First-principles data

formula; symmetry; system; theory; result
stishovite (SiO₂); No. 136; uniaxial [110] strain of -1.2%; BKS (force field); "energy difference ΔE with respect to the unstrained lattice 2.227 meV per atom; uniaxial stress (tension positive) -7.919 GPa"
Y₃Sc₂InN₆; No. 8; (001) in-plane biaxial strain of +2%; GGA-PBEsol; "energy difference ΔE with respect to the unstrained lattice 11.59 meV per atom; average in-plane stress (tensile positive) 7.080 GPa"
NaCrSe₂; No. 166; (0001) in-plane biaxial strain of +3%; MACE-MPA-0 (machine-learned potential); "energy difference ΔE with respect to the unstrained lattice 12.76 meV per atom; average in-plane stress (tensile positive) 3.076 GPa"
PbSiF6; R-3; +0.5% biaxial strain in the (10-10) plane; GGA-PBEsol; "energy difference ΔE with respect to the unstrained lattice 0.120 meV per atom; average in-plane stress (tensile positive) 0.287 GPa"
β-Sn; I41/amd; -2% biaxial strain in the (001) plane; PET-MAD-S 1.6 (machine-learned potential); "energy difference ΔE with respect to the unstrained lattice 7.389 meV per atom; average in-plane stress (tensile positive) -2.221 GPa"
Au₂BiScO₄; No. 164; (0001) in-plane biaxial strain of -1.5%; r²SCAN; "energy difference ΔE with respect to the unstrained lattice 3.332 meV per atom; average in-plane stress (tensile positive) -2.035 GPa"
HfZrN2; P-3m1; -0.75% uniaxial strain along [11-20]; MACE-MPA-0 (machine-learned potential); "energy difference ΔE with respect to the unstrained lattice 0.850 meV per atom; uniaxial stress (tension positive) -3.047 GPa"
SrGa₂In₂; No. 44; under biaxial strain of -2.4% in the (010) plane, other dimensions fixed; SevenNet-l3i5 (machine-learned potential); "energy difference ΔE with respect to the unstrained lattice 8.302 meV per atom; average in-plane stress (tensile positive) -2.286 GPa"